1. Li2NiCo3O8 (R3m), at 1.5 GPa: DFT (PBE) change in volume -1.099 %
2. tetragonal HfZr2TiO8 (P-4m2), pressure: 16 GPa: DFT (PBE) change in volume -7.801 %